Calculated properties

crystal & space group & case & theory & average volume per atom [Å³ per atom] \\
\hline
NaAu$_3$HfTe$_4$ & P-43m & +1.2% biaxial strain in the (001) plane & PET-MAD-S 1.6+D3(BJ) (machine-learned potential) & 30.4 \\
Pt3Al & Pm-3m & +0.8% biaxial strain in the (110) plane & DFT (r2SCAN) & 14.9 \\